First-principles data

- La5Pb3Sb in P63/mcm, neutral Pb vacancy, 36-atom supercell: HSE03 density of states within about 0.4 eV of the Fermi level 0.710 states/eV per atom
- Pd20Te7 in R-3, N substitutional on Te (12-fold site), substitution level 1/7: HSE06 hybrid DFT density of states within about 0.4 eV of the Fermi level 0.367 states/eV per atom